- GeSnBr2I2 (R3m), +2.4% uniaxial strain along [1-100], other dimensions held: rev-vdW-DF2 average nearest-neighbour interatomic distance 2.992 angstrom, min. I–1NN distance 3.013 angstrom, distance from iodine to the furthest atom in its first coordination sphere 3.180 angstrom
- MoNaO3 (R-3c), +1% biaxial strain parallel to (0001), zero out-of-plane strain: GGA-PBEsol average nearest-neighbour interatomic distance 2.095 angstrom, min. Mo–1NN distance 1.938 angstrom, distance from molybdenum to the furthest atom in its first coordination sphere 1.938 angstrom
- Pd10YNa (P6/mmm), under uniaxial strain of +1.6% in the [0001] direction, other dimensions fixed: GGA-PBEsol average nearest-neighbour interatomic distance 2.701 angstrom, min. Na–1NN distance 3.009 angstrom, distance from sodium to the furthest atom in its first coordination sphere 3.009 angstrom
- Al2ScYN4 (P2/m), -1.5% biaxial strain parallel to (001), zero out-of-plane strain: LDA average nearest-neighbour interatomic distance 2.104 angstrom, min. N–1NN distance 2.052 angstrom, distance from nitrogen to the furthest atom in its first coordination sphere 2.264 angstrom